{"formula": "Sr3MgSi8", "sg": "R32", "xc": "r2SCAN meta-GGA", "formation energy [eV per atom]": -0.26}
{"formula": "Lu3Cu4Si4", "sg": "Immm", "xc": "r2SCAN meta-GGA", "formation energy [eV per atom]": -0.66}
{"formula": "Sr3La(CN2)2F5", "sg": "Cm", "xc": "HSE06+D3", "formation energy [eV per atom]": -2.52}
{"formula": "Ag8Se", "sg": "I4/mmm", "xc": "r²SCAN+rVV10", "formation energy [eV per atom]": -0.01}
{"formula": "Ni4Au2Si7", "sg": "C2/m", "xc": "r2SCAN meta-GGA", "formation energy [eV per atom]": -0.33}
{"formula": "LaPd4Sb2", "sg": "P4_2/mnm", "xc": "r2SCAN meta-GGA", "formation energy [eV per atom]": -0.78}
{"formula": "Y2Zr2N3", "sg": "R-3m", "xc": "r2SCAN meta-GGA", "formation energy [eV per atom]": -1.66}
{"formula": "CaCu2O3", "sg": "Cmmm", "xc": "r²SCAN+U", "formation energy [eV per atom]": -1.61}
{"formula": "MgMnZr2O6", "sg": "R3", "xc": "r2SCAN meta-GGA", "formation energy [eV per atom]": -3.17}
{"formula": "Mg3AsN", "sg": "I4/mcm", "xc": "HSE06 hybrid DFT", "formation energy [eV per atom]": -0.81}
{"formula": "zinc-blende cadmium selenide", "xc": "r2SCAN meta-GGA", "formation energy [eV per atom]": -0.77, "observed": "CdSe (P63mc): formation enthalpy -145.62 kJ/mol"}
{"formula": "γ-Ge3N4", "sg": "Fd-3m", "xc": "r²SCAN+rVV10", "formation energy [eV per atom]": -0.15, "observed": "Ge3N4 (phase not stated): formation enthalpy -67 kJ/mol (298 K)"}
{"formula": "La4Ti5Si4O22", "sg": "C2/m", "xc": "HSE06 hybrid DFT", "formation energy [eV per atom]": -3.28}
{"formula": "RuNbO4", "sg": "Cmmm", "xc": "r2SCAN meta-GGA", "formation energy [eV per atom]": -2.04}
{"formula": "WMo", "sg": "Cmmm", "xc": "r2SCAN meta-GGA", "formation energy [eV per atom]": 0.00}
{"formula": "Zr2Pd", "sg": "Cmcm", "xc": "r2SCAN meta-GGA", "formation energy [eV per atom]": -0.39}
{"formula": "CuVO3", "sg": "C2/c", "xc": "HSE06 hybrid DFT", "formation energy [eV per atom]": -1.77}
{"formula": "Rb2Sn2O3", "sg": "I2_13", "xc": "r²SCAN+rVV10", "formation energy [eV per atom]": -1.62}
{"formula": "Zr5Sb3As", "sg": "P6_3/mcm", "xc": "r²SCAN+rVV10", "formation energy [eV per atom]": -0.97}
{"formula": "BaSrFe4O8", "sg": "P-31m", "xc": "r²SCANh", "formation energy [eV per atom]": -2.27}
{"formula": "LiLuSe2", "sg": "R-3m", "xc": "r2SCAN meta-GGA", "formation energy [eV per atom]": -1.91}
{"formula": "guanidinium hexafluorosilicate (SiC2N6H12F6)", "sg": "C2/m", "xc": "r²SCAN+D4", "formation energy [eV per atom]": -1.19}
{"formula": "CaPtAl", "sg": "Pnma", "xc": "r2SCAN meta-GGA", "formation energy [eV per atom]": -1.04}
{"formula": "Zr4CN", "sg": "I4_1md", "xc": "r2SCAN meta-GGA", "formation energy [eV per atom]": -1.04}
{"formula": "Bi17W3O34", "sg": "P1", "xc": "r²SCAN+U", "formation energy [eV per atom]": -1.55}
{"formula": "3R-calcium digermanide", "sg": "R-3m", "xc": "rev-vdW-DF2", "formation energy [eV per atom]": -0.54}
{"formula": "NaLaSe2", "sg": "R-3m", "xc": "r2SCAN meta-GGA", "formation energy [eV per atom]": -2.03}
{"formula": "Cs2Th2S5", "sg": "Cmce", "xc": "r²SCAN+rVV10", "formation energy [eV per atom]": -2.09}
{"formula": "TlCu2O2", "sg": "Imma", "xc": "r2SCAN meta-GGA", "formation energy [eV per atom]": -0.67}
{"formula": "VCu", "sg": "P2_1/m", "xc": "r2SCAN meta-GGA", "formation energy [eV per atom]": 0.06}
{"formula": "GaAlSb2", "sg": "R3m", "xc": "r2SCAN meta-GGA", "formation energy [eV per atom]": -0.25}
{"formula": "GST124 (GeSb2Te4)", "sg": "R3m", "xc": "HSE06+D3", "formation energy [eV per atom]": -0.11, "observed": "GeSb2Te4 (phase not stated): formation enthalpy -92 kJ/mol"}